DFT results

r2SCAN+D3(BJ) gives a sheet of ordered PtSe1.4Te0.6 in Cm, #8 (2-layer-thick film) an average nearest-neighbor distance ⟨d_NN⟩ of 2.547 Å, an out-of-plane distance between the outermost atoms of 8.318 Å and a mean spacing of neighbouring layers of 5.435 Å.

N12 predicts that a sheet of O5 V2 in P2_1/c, #14 (1L nanosheet) (remark: doubtful) has a hole effective mass (harmonic mean over directions) of 6.250 mₑ.

GGA-PBEsol predicts that a neutral Hf vacancy (14-fold site) in Hf3ZrMn2 in P4/mmm (24-atom cell) has a mean outward NN displacement Δr around the defect of -0.008 Å and a greatest distance moved by any host atom of 0.192 Å.

HSE predicts that Al2 In2 N1 P3(11-20) surface in P3m1, #156 (d_slab = 5.8 Å) has a theoretical lowest direct bandgap of 2.026 eV.